r2SCAN meta-GGA gives P3Pd6Y2 [P-62m] an absorption of a small sphere in water (400 to 700 nm) of 19 μm²/μm³ and an absorption of a small sphere in water (700 to 1350 nm) of 5.5 μm²/μm³.
r2SCAN meta-GGA predicts that Co17H3Y2 [R-3m] has a plasma frequency of 2.97 eV, a rms Fermi velocity of 2.20 ×10⁵ m/s, a resistivity times mean free path of 19.7 ×10⁻¹⁶ Ω m², a lowest plasma frequency of 2.84 eV, a highest plasma frequency of 3.19 eV and a resistivity times mean free path along best axis of 17.0 ×10⁻¹⁶ Ω m².
r2SCAN meta-GGA predicts that AgLuSn [P6_3mc] has a calculated band gap with spin-orbit coupling of 0.00 eV.
r2SCAN+rVV10 predicts that Fr2NaCu2Cl6 [C2/m] has a formation energy of -1.56 eV/atom.